Computed values

We ran HSE on the Ti_{Al}–Hf_{Al} complex in w-AlN (charge -1, spin 3/2, about C1 symmetry, nucleus: N with 2 Al at 1.80 to 1.82 Å, 1 Hf at 2.02 Å and 1 Ti at 2.07 Å, 2.07 Å from the atom with the most spin) (remark: the ground state is unsure) and found that its net p spin on the atom (in its PAW sphere) is 0.021 electrons. When the V_{O}–Sr_{Hf} complex in ordered Hf₀.₅Zr₀.₅O₂ [Pc, no. 7] (polar orthorhombic phase, Hf and Zr in alternate (001) planes, charge -1, spin 1/2, on the O site with 2 Hf and 1 Zr at a mean 2.11 Å, about C1 symmetry, nucleus: O with 2 Hf at 2.04 to 2.26 Å and 2 Zr at 2.15 to 2.27 Å, 5.48 Å from the atom with the most spin) is calculated with HSE, the net p spin on the atom (in its PAW sphere) is 0.006 electrons. We ran HSE on the F_{O}–Al_{Ti} complex in anatase TiO₂ (charge +1, spin 1/2, about C1 symmetry, nucleus: O with 1 Al at 1.84 Å and 2 Ti at 1.90 to 1.98 Å, 2.65 Å from the atom with the most spin) (remark: a lower, rearranged state exists) and found that its net p spin on the atom (in its PAW sphere) is 0.033 electrons. We ran HSE on a vacancy of O next to a vacancy of O in θ-Al2O3 [C2/m] (charge -1, spin 1/2, on the O site with 3 Al at a mean 1.83 Å and the O site with 3 Al at a mean 1.79 Å, about C1 symmetry, nucleus: O with 4 Al at 1.84 to 2.00 Å, 4.42 Å from the atom with the most spin) and found that its net p spin on the atom (in its PAW sphere) is 0.014 electrons.